First-principles data

compound & space group & case & method & remark & result \\
\hline
monoclinic O$_2$Zr & - & pair made of substitutional Si on the Zr site and substitutional Sr on the Zr site, charge -1, spin 1/2, about C1 symmetry, nucleus: O with 1 Si at 1.69 Å, 1 Zr at 2.18 Å and 1 Sr at 2.56 Å, 2.11 Å from the atom with the most spin & DD-PBE0 on HSE06 geometries & this charge is never the stable one & ¹⁷O hyperfine coupling (A$_{xx}$ + A$_{yy}$ + A$_{zz}$)/3 -81.4 MHz; anisotropic part b of the ¹⁷O hyperfine interaction (A∥ = a$_{iso}$ + 2b) -50.8 MHz; C$_Q$(¹⁷O) 5.55 MHz; spin-up minus spin-down electron count in the atom's Voronoi cell 0.303 electrons \\
quartz (O$_2$Si) & No. 154 & pair made of substitutional Ga on the Si site and substitutional P on the Si site, charge +1, spin 1/2, about C1 symmetry, nucleus: O with 1 Si at 1.60 Å and 1 Ga at 1.75 Å, 2.92 Å from the atom with the most spin & PBEsol on HSE06 geometries & HSE06, which gave the structure, may spread the hole too far & ¹⁷O hyperfine coupling (A$_{xx}$ + A$_{yy}$ + A$_{zz}$)/3 -2.13 MHz; anisotropic part b of the ¹⁷O hyperfine interaction (A∥ = a$_{iso}$ + 2b) -18.7 MHz; C$_Q$(¹⁷O) -5.15 MHz; spin-up minus spin-down electron count in the atom's Voronoi cell 0.120 electrons \\
orthorhombic HfO$_2$ & No. 29 & pair made of substitutional Sc on the Hf site and substitutional Ta on the Hf site, charge -1, spin 1/2, about C1 symmetry, nucleus: O with 1 Ta at 2.13 Å and 3 Hf at 2.13 to 2.24 Å, 2.13 Å from the atom with the most spin & r2SCAN on HSE06 geometries & the electron may be partly the host's own; in a test radical the isotropic part was over 25% off the all-electron value & ¹⁷O hyperfine coupling (A$_{xx}$ + A$_{yy}$ + A$_{zz}$)/3 -2.88 MHz; anisotropic part b of the ¹⁷O hyperfine interaction (A∥ = a$_{iso}$ + 2b) -3.40 MHz \\
theta-Al$_2$O$_3$ & - & substitutional Mg on the Al site, charge 0, spin 1/2, on the Al site with 6 O at a mean 1.93 Å, about C1 symmetry, nucleus: O with 3 Al at 1.76 to 1.90 Å, 2.94 Å from the atom with the most spin & DD-PBE0 on HSE06 geometries & HSE06, which gave the structure, may spread the hole too far & ¹⁷O hyperfine coupling (A$_{xx}$ + A$_{yy}$ + A$_{zz}$)/3 -5.80 MHz; anisotropic part b of the ¹⁷O hyperfine interaction (A∥ = a$_{iso}$ + 2b) -4.97 MHz; C$_Q$(¹⁷O) 2.62 MHz; spin-up minus spin-down electron count in the atom's Voronoi cell 0.025 electrons \\